formula, symmetry, system, functional, remark, result
Hf2Ti2ZrN5, R3m, on the lattice of ZrTi2Nb2N5, LAK, -, average DOS within approximately ±0.2 eV of the Fermi level 0.331 states/eV per atom
Zr2Ti3N5, R-3m, -, GGA-PBE, -, average DOS within approximately ±0.2 eV of the Fermi level 0.391 states/eV per atom
Al, -, at 6 GPa, PBE+D3, -, average DOS within approximately ±0.2 eV of the Fermi level 0.350 states/eV per atom; mean magnitude of the group velocity on the Fermi surface 14.98 10⁵ m/s
RuVSi, F-43m, -, GGA-PBE, -, average DOS within approximately ±0.2 eV of the Fermi level 1.506 states/eV per atom; mean magnitude of the group velocity on the Fermi surface 2.271 10⁵ m/s
Nb2CaBaO6, P4/mmm, -2% biaxial strain in the (001) plane, WC, -, average DOS within approximately ±0.2 eV of the Fermi level 0.239 states/eV per atom
In2BSb3, Imm2, +1.2% uniaxial strain along [001], GGA-PBEsol, -, "average DOS within approximately ±0.2 eV of the Fermi level 0.084 states/eV per atom; E(ε) − E(0) 0.758 meV per atom; uniaxial stress (+ tensile, − compressive) 0.726 GPa"
SnGe2, C2/m, -, GGA-PBEsol, -, average DOS within approximately ±0.2 eV of the Fermi level 0.049 states/eV per atom
NiCo2Si6, I4/mmm, -0.8% biaxial strain in the (110) plane, vdW-DF2, -, average DOS within approximately ±0.2 eV of the Fermi level 0.311 states/eV per atom; E(ε) − E(0) 0.894 meV per atom; avg. in-plane stress (+ = tension) -1.247 GPa
AlAgMn6C2, P4/mmm, -, GGA-PBEsol, -, average DOS within approximately ±0.2 eV of the Fermi level 0.665 states/eV per atom; spin polarisation near the Fermi level -13.37 %; modulus of rigidity (Hill average) 110.9 GPa; VRH-averaged elastic modulus E 280.5 GPa; C11 423.9 GPa; C12 106.4 GPa
WVN2, P3m1, -, rSCAN, -, average DOS within approximately ±0.2 eV of the Fermi level 0.568 states/eV per atom; mean magnitude of the group velocity on the Fermi surface 2.506 10⁵ m/s; spin polarisation near the Fermi level 59.21 %; maximum site-projected spin moment 0.828 μB
W2N, P-31m, "+2% biaxial strain in the (0001) plane, other dimensions held", PW91, doubtful, average DOS within approximately ±0.2 eV of the Fermi level 0.501 states/eV per atom
SnWTe4, P3m1, -, r2SCAN+rVV10+SOC, -, average DOS within approximately ±0.2 eV of the Fermi level 0.608 states/eV per atom